First-principles data

formula & space group & functional & remark & hole effective mass (harmonic mean over directions) [m_e] \\
\hline
MgSiO$_3$ & C2/m & WC & doubtful & 8.059 \\